* SnGe5 (0 1 0) (space group P21/m, No. 11), hydrogen-terminated film, 6.2 Å thick: vdW-DF2 EA 4.06 eV